At the DFT (r2SCAN) level, a Zn atom (bonded to 4 O; 3.74 Å from the defect) at an O vacancy (charge +2; the missing O was bonded to 3 Zn; nearest metals Zn at 1.8 Å, Zn at 1.9 Å, Ga at 3.0 Å, Ga at 3.1 Å and Ga at 3.2 Å) in amorphous oxide of Ga and Zn in the atomic ratio 1:2 (remark: not checked against measurements; a learned potential made the glass; includes a lasting rearrangement of the glass; without the cell's charged background, about 0.2 eV higher per unit of positive charge; with the core hole its sign may differ) shows an initial-state ΔBE(Zn 1s) vs. the Zn mean in the defect-free film of 0.79 eV and an initial-state Zn 1s core-level binding energy shift relative to the same atom in the defect-free structure of 0.80 eV.
According to DFT (r2SCAN), a Zn atom (bonded to 4 O; 3.66 Å from the defect) at an O vacancy holding one H (charge -1; as H on metal; the missing O was bonded to 2 In and 2 Zn; nearest metals In at 2.2 Å, In at 2.3 Å, Zn at 2.4 Å, Ga at 2.9 Å and Zn at 3.0 Å) in amorphous In-Ga-Zn oxide (In:Ga:Zn = 2:1:3) (remark: not checked against measurements; a learned potential made the glass; it may ionize in a larger cell; metals trap two of the electrons, and in HSE06 such forms are almost never as stable as charge +1; without the cell's charged background, about 0.2 eV higher per unit of positive charge; with the core hole its sign may differ) has an initial-state ΔBE(Zn 1s) vs. the Zn mean in the defect-free film of 0.06 eV and an initial-state Zn 1s core-level binding energy shift relative to the same atom in the defect-free structure of 0.06 eV.
At the DFT (r2SCAN) level, a Zn atom (bonded to 4 O; 3.75 Å from the defect) at interstitial H (charge +1; as a hydroxyl; nearest metals Zn at 2.4 Å, Zn at 2.4 Å, Zn at 2.6 Å, Zn at 2.6 Å and In at 2.7 Å) in amorphous oxide of In and Zn in the atomic ratio 1:5 (remark: not checked against measurements; a learned potential made the glass; without the cell's charged background, about 0.2 eV higher per unit of positive charge; with the core hole its sign may differ) shows an initial-state ΔBE(Zn 1s) vs. the Zn mean in the defect-free film of -0.16 eV and an initial-state Zn 1s core-level binding energy shift relative to the same atom in the defect-free structure of -0.01 eV.
According to DFT (r2SCAN), a Zn atom (neighbours O at 1.88, 1.93 and 1.99 Å; nearest metal Zn at 2.73 Å; 3.28 Å from the defect) at an O vacancy (charge +2; the missing O was bonded to 2 Ga and 1 Zn; nearest metals Ga at 1.8 Å, Zn at 1.9 Å, Ga at 2.7 Å, In at 3.1 Å and Zn at 3.1 Å) in amorphous In-Ga-Zn-O (In:Ga:Zn = 1:3:6) (remark: not checked against measurements; a learned potential made the glass; without the cell's charged background, about 0.2 eV higher per unit of positive charge; with the core hole its sign may differ) has an initial-state ΔBE(Zn 1s) vs. the Zn mean in the defect-free film of 1.18 eV and an initial-state Zn 1s core-level binding energy shift relative to the same atom in the defect-free structure of 0.48 eV.
At the DFT (r2SCAN) level, a Zn atom (bonded to 4 O; 2.58 Å from the defect) at interstitial H (charge +1; as a hydroxyl; nearest metals Zn at 2.4 Å, Zn at 2.4 Å, Zn at 2.5 Å, Zn at 2.6 Å and Zn at 2.8 Å) in amorphous Ga-Zn oxide (Ga:Zn = 1:5) (remark: not checked against measurements; a learned potential made the glass; includes a lasting rearrangement of the glass; without the cell's charged background, about 0.2 eV higher per unit of positive charge; with the core hole its sign may differ) shows an initial-state ΔBE(Zn 1s) vs. the Zn mean in the defect-free film of -0.01 eV and an initial-state Zn 1s core-level binding energy shift relative to the same atom in the defect-free structure of 0.26 eV.
According to DFT (r2SCAN), a Zn atom (bonded to 4 O; 2.59 Å from the defect) at interstitial H (charge -1; as H on metal; nearest metals Zn at 1.6 Å, Zn at 1.7 Å, Zn at 2.0 Å, Zn at 2.6 Å and Zn at 3.4 Å) in amorphous In-Zn oxide (In:Zn = 1:3) (remark: not checked against measurements; a learned potential made the glass; usually not the lowest form at this charge; without the cell's charged background, about 0.2 eV higher per unit of positive charge; with the core hole its sign may differ) has an initial-state ΔBE(Zn 1s) vs. the Zn mean in the defect-free film of 0.01 eV and an initial-state Zn 1s core-level binding energy shift relative to the same atom in the defect-free structure of 0.08 eV.
At the DFT (r2SCAN) level, a Zn atom (bonded to 3 O and 1 H; to 4 O without the defect; 1.83 Å from the defect) at an O vacancy holding one H (charge +1; as H on metal; the missing O was bonded to 1 Ga and 3 Zn; nearest metals Zn at 1.9 Å, Zn at 1.9 Å, Ga at 2.0 Å, Zn at 2.4 Å and Zn at 3.7 Å) in amorphous Ga-Zn oxide (Ga:Zn = 1:1) (remark: not checked against measurements; a learned potential made the glass; without the cell's charged background, about 0.2 eV higher per unit of positive charge; with the core hole its sign may differ) shows an initial-state ΔBE(Zn 1s) vs. the Zn mean in the defect-free film of 0.92 eV and an initial-state Zn 1s core-level binding energy shift relative to the same atom in the defect-free structure of 0.94 eV.